Computed values

[MACE-MPA-0 (machine-learned potential)] monoclinic ordered BaCaSi0.5Ge0.5Se4 (space group Pm): lowest optical phonon at the zone centre (negative if imaginary) = -51.22 cm⁻¹
[DFT (r2SCAN)] orthorhombic MgSeO4 (space group Cmcm): lowest optical phonon at the zone centre (negative if imaginary) = 122.1 cm⁻¹, mean lattice thermal conductivity at 300 K = 8.749 W/(m K), mean lattice thermal conductivity at 300 K with a single isotope of each element = 8.878 W/(m K)
[DFT (r2SCAN)] trigonal CsPtO6I (space group P312): lowest optical phonon at the zone centre (negative if imaginary) = 50.76 cm⁻¹, mean electronic relative permittivity = 3.687, long-wavelength refractive index (mean over directions) = 1.920, birefringence (extraordinary less ordinary index) = -0.459
[vdW-DF2] tetragonal LaAgOSe (space group P4/nmm), +1% strain applied along the [001] axis: lowest optical phonon at the zone centre (negative if imaginary) = 13.02 cm⁻¹
[DFT (PBEsol)] TaV2Mo5 (space group I4/mmm): lowest optical phonon at the zone centre (negative if imaginary) = 159.3 cm⁻¹, resistivity from phonons at 300 K (in the basal plane) = 4.862 μΩ cm, resistivity from phonons at 300 K (along c) = 4.914 μΩ cm, electron-phonon coupling constant λ = 0.257, electrons' mean free path at 300 K = 15.87 nm
[PET-OMat-S (machine-learned potential)] rhombohedral CrTiCN (space group R3m), at a pressure of 7.5 GPa: lowest optical phonon at the zone centre (negative if imaginary) = 142.8 cm⁻¹
[DFT (r2SCAN)] monoclinic ordered Ge0.25Si0.75 (space group P2/m), (010) biaxial strain, ε∥ = -1.5%, ε⊥ = 0: lowest optical phonon at the zone centre (negative if imaginary) = 79.35 cm⁻¹
[WC] rhombohedral SrAuZnGa (space group R3m): lowest optical phonon at the zone centre (negative if imaginary) = 55.33 cm⁻¹
[DFT (PBEsol)] orthorhombic V2Al (space group Cmcm), at a pressure of 9 GPa: lowest optical phonon at the zone centre (negative if imaginary) = 168.0 cm⁻¹
[DFT (PBEsol)] tetragonal GaB2As3 (space group I-4m2): lowest optical phonon at the zone centre (negative if imaginary) = 93.56 cm⁻¹, mean lattice thermal conductivity at 300 K = 57.23 W/(m K), lattice thermal conductivity across the c axis at 300 K = 68.20 W/(m K), mean lattice thermal conductivity at 300 K with a single isotope of each element = 59.96 W/(m K)
[PET-OMat-S (machine-learned potential)] orthorhombic ordered Mg0.2Zn0.8S0.8Se0.2 (space group Imm2): lowest optical phonon at the zone centre (negative if imaginary) = 55.96 cm⁻¹, mean lattice thermal conductivity at 300 K = 10.99 W/(m K), mean lattice thermal conductivity at 300 K with a single isotope of each element = 11.34 W/(m K)
[PET-OMat-S (machine-learned potential)] tetragonal Ir5CuAl4 (space group P4/mmm): lowest optical phonon at the zone centre (negative if imaginary) = 61.40 cm⁻¹
[DFT (r2SCAN)] tetragonal NiCo2Ga3 (space group P4/mmm): lowest optical phonon at the zone centre (negative if imaginary) = 113.4 cm⁻¹
[hybrid DFT (HSE06)] monoclinic Ca3WO6 (space group P2_1/c), +2.4% biaxial strain parallel to (100): lowest optical phonon at the zone centre (negative if imaginary) = 69.01 cm⁻¹
[DFT (PBEsol)] hexagonal BaAgBi (space group P6_3/mmc): lowest optical phonon at the zone centre (negative if imaginary) = 29.69 cm⁻¹
[DFT (r2SCAN)] cubic Fr2AgAsCl6 (space group Fm-3m): lowest optical phonon at the zone centre (negative if imaginary) = 41.42 cm⁻¹, mean electronic relative permittivity = 4.516, long-wavelength refractive index (mean over directions) = 2.125, birefringence (extraordinary less ordinary index) = 0.000